Calculations on an interstitial O$_{2}$ molecule in a-InZnO with In:Zn = 1:5 (at a site beside a void where it rests at charge 0 as a triplet O2 molecule, with O bonded to Zn at 2.33 Å, Zn at 2.38 Å, Zn at 2.41 Å, and O bonded to Zn at 2.23 Å, Zn at 2.45 Å, Fermi level at the conduction band minimum, against O2 gas) with DFT-r2SCAN (remark: a learned potential made the glass; not checked against measurements, and a related check on crystals missed; without dispersion; one site in one model) yield a formation energy (charge -1) of 0.93 eV. Calculations on a vacant O site near the amorphous HfO$_{2}$/monolayer WS$_{2}$ interface (6.1 Å inside amorphous HfO$_{2}$ from interface 2, site coordinated by 3 Hf, Fermi level at the valence band maximum of single-layer WS$_{2}$, relative to O$_{2}$ molecules) with HISS (remark: one site in one model; not checked against measurements) yield a formation energy (charge +1) of 3.71 eV and a formation energy (charge 0) of 6.58 eV. Calculations on the Mo_Al defect near the amorphous Al$_{2}$O$_{3}$/1L MoS$_{2}$ interface (2.0 Å into the amorphous Al2O3 from interface 1, at a site bonded to 4 O, Fermi level at the VBM of monolayer MoS2, against bcc Mo and fcc Al) with r2SCAN+rVV10 (remark: one site in one model; includes a wider rearrangement of the stack; the defect moves or rebonds away from this site; not converged with the cell's size; an unsure charge correction; not checked against measurements) yield a formation energy (charge +3) of 0.83 eV. Calculations on oxygen interstitial near the interface between monoclinic HfO$_{2}$(001) and amorphous SiO$_{2}$ (5.4 Å into the amorphous SiO2 from interface 2, bonded to 2 Si at charge 0, bonded to 2 Si at charge -2, Fermi level at the VBM of monoclinic HfO2, against O2 molecules) with DFT-r2SCAN (remark: one site in one model; the defect moves or rebonds away from this site; not checked against measurements) yield a formation energy (charge 0) of 1.88 eV and a formation energy (charge -1) of 3.49 eV. Calculations on SiHCH$_{2}$CHCH$_{2}$ adsorbed on the NiSi (010) facet terminated by nickel and silicon (b axis shortest, c axis longest) with optB88-vdW//rev-vdW-DF2 (remark: the same calculation in rev-vdW-DF2 missed its lab check) yield a formation energy (against CH4(g), SiH4(g) and H2(g)) of 0.81 eV. Calculations on CH$_{3}$C(CH)O(ads) on NiAl(100) with Al termination with RPBE//rev-vdW-DF2 (remark: the same calculation in rev-vdW-DF2 missed its lab check) yield a formation energy (against CH4(g), H2O(g) and H2(g)) of 2.01 eV. With DFT-r2SCAN, we obtain for interstitial oxygen in amorphous indium gallium oxide (In:Ga = 1:1) (site that relaxes to a peroxide ion in charge state 0, with one O bonded to Ga at 1.94 Å and In at 2.27 Å and the second O to two Ga at 1.89 and 2.07 Å, E$_{F}$ = E$_{CBM}$, μ referenced to ½O$_{2}$) (remark: a learned potential made the glass; not checked against measurements, and a related check on crystals missed; a single hole may be bound too weakly; one site in one model) a formation energy (charge -1) of 0.49 eV. With rev-vdW-DF2, we obtain for atomic H adsorbed on Ir(211) precovered with 1.6 hfac per nm² (1.82 nm² cell, hfac: hexafluoroacetylacetonate) (remark: this method missed its lab check on clean surfaces) a formation energy (against H2(g)) of -0.73 eV. Calculations on V_Ge near the GeO$_{2}$/Ge(001) interface (in Ge, 3.5 Å from interface 1, site coordinated by 4 Ge, E$_{F}$ at the Ge VBM, chemical potential referenced to Ge) with DFT-r2SCAN (remark: one site in one model; a nearby site is lower; a lower state of another sort isn't counted; not converged with the cell's size; not checked against measurements) yield a formation energy (charge 0) of 3.06 eV and a formation energy (charge -1) of 2.81 eV. With RPBE//rev-vdW-DF2, we obtain for nickel cyclo[C(CHCH$_{3}$)CHCHCHCH] species on Al-terminated Ni$_{2}$Al$_{3}$(10$\bar{1}$1) (remark: the same calculation in rev-vdW-DF2 missed its lab check) a formation energy (against Ni(s), CH4(g) and H2(g)) of 6.57 eV. Calculations on Hf(NH2)CpCl3 adsorbed on Hf/N-terminated HfN(100) with r2SCAN+rVV10//rev-vdW-DF2 (remark: the same calculation in rev-vdW-DF2 missed its lab check) yield a formation energy (against Hf(s), CH4(g), HCl(g), NH3(g) and H2(g)) of -4.63 eV. Calculations on CHC(O)CHCO adsorbed on Rh(100) with optB88-vdW//rev-vdW-DF2 (remark: the same calculation in rev-vdW-DF2 missed its lab check) yield a formation energy (against CH4(g), H2O(g) and H2(g)) of 4.37 eV. Calculations on HCO on ethylbenzene-modified Mo(321) (1.2 ethylbenzene molecules nm⁻²) (1.67 nm² cell, PhEt: ethylbenzene) with optB88-vdW//rev-vdW-DF2 (remark: the same calculation in rev-vdW-DF2 missed its lab check on clean surfaces) yield a formation energy (against CH4(g), H2O(g) and H2(g)) of 0.15 eV. Calculations on SiHCl$_{2}$(ads) on NiSi$_{2}$(111) (Si-term., 5.2 CH$_{2}$CHCH$_{2}$/nm² preadsorbed) (surface cell area 1.15 nm²) with optB88-vdW//rev-vdW-DF2 (remark: the same calculation in rev-vdW-DF2 missed its lab check on clean surfaces; the surface itself rearranges; the layer has a lower arrangement that the search missed; the search may have missed a lower arrangement of the layer) yield a formation energy (against HCl(g), SiH4(g) and H2(g)) of -1.47 eV and a change in adsorption energy from the clean surface (positive if weaker) of 1.06 eV. Calculations on Al(CH3CH(CH2)CH3) adsorbed on Al/Cu-terminated η2-CuAl(001) (axes b < c < a) with RPBE//rev-vdW-DF2 (remark: the same calculation in rev-vdW-DF2 missed its lab check) yield a formation energy (against Al(s), CH4(g) and H2(g)) of 3.08 eV. With DFT-HSE06, we obtain for N_O defect near the interface between amorphous SiO$_{2}$ and the amorphous InGaZnO$_{4}$ beneath it (3.0 Å into the amorphous InGaZnO4 from interface 1, at a site bonded to 1 Ga + 1 In + 2 Zn, Fermi level at the VBM of amorphous InGaZnO4, against N2 molecules and O2 molecules) (remark: one site in one model; includes a wider rearrangement of the stack; its depth differs with its charge; not checked against measurements) a formation energy (charge +1) of 2.34 eV.